Computed values

Formula	Symmetry	Method	ΔEf [eV per atom]
Y3CdAlS7	P6_3	PET-MAD-S 1.6 (machine-learned potential)	-1.90